Computed values

ligand dissociation AlH(N(CH3)2)* → AlH* + N(CH3)2* on the Al/Ru-terminated (110) facet of RuAl | harmonic transition-state theory on rev-vdW-DF2 (remark: this method missed its lab check on barriers) | log10(k1/s⁻¹), forward step, T = 200 °C: 1.1 | log10(k1/s⁻¹), forward step, T = 300 °C: 2.9 | log10(k1/s⁻¹), forward step, T = 400 °C: 4.1 | log10 of the reverse rate coefficient in s⁻¹ per surface site at 300 °C, for unit coverages of the reacting species: 9.8
Mo(C6H6)(CO)3* → Mo(cyclo[CCHCHCHCHCH])(CO)3* + H* on C6H6-precovered Mo(110) (1.7 C6H6/nm²), lateral cell area: 1.75 nm² | harmonic transition-state theory on r2SCAN+rVV10//rev-vdW-DF2 (remark: the same calculation in rev-vdW-DF2 missed its lab check on clean surfaces' barriers; the barrier may be too high, as the path starts above the reactants' lowest state; may be too fast, as any rise to the separated fragments isn't counted) | log10(k1/s⁻¹), forward step, T = 200 °C: -9.5 | log10(k1/s⁻¹), forward step, T = 300 °C: -5.5 | log10(k1/s⁻¹), forward step, T = 400 °C: -2.6 | log10 of the reactive sticking coefficient at 300 °C, neglecting site blocking by the layer: 0.0
the reaction Rh(CH2CHCHCH2)(Cp)* → Rh(CH2CHCHCH2)* + (Cp)* on Rh(111) precovered with 5.7 NH per nm², 1.57 nm² cell | harmonic transition-state theory on rev-vdW-DF2 (remark: this method missed its lab check on clean surfaces' barriers; an adsorbate's ring lies on the surface, and has nearly left its metal; an adsorbed state may be short-lived; may be too fast, as any rise to the separated fragments isn't counted) | log10(k1/s⁻¹), forward step, T = 200 °C: 12.1 | log10(k1/s⁻¹), forward step, T = 300 °C: 12.3 | log10(k1/s⁻¹), forward step, T = 400 °C: 12.4
reaction Ir(EtCp)(chd)* → Ir(cyclo[C(CHCH3)CHCHCHCH])(chd)* + H* on Ir(211), chd: 1,3-cyclohexadiene | harmonic transition-state theory on optB88-vdW//rev-vdW-DF2 (remark: the same calculation in rev-vdW-DF2 missed its lab check on barriers; an adsorbate's ring lies on the surface, and has nearly left its metal; the saddle is mainly another motion than the bond's breaking) | log10(k1/s⁻¹), forward step, T = 200 °C: 8.7 | log10(k1/s⁻¹), forward step, T = 300 °C: 9.3 | log10(k1/s⁻¹), forward step, T = 400 °C: 9.8 | log10 of the reverse rate coefficient in s⁻¹ per surface site at 300 °C, for unit coverages of the reacting species: -2.5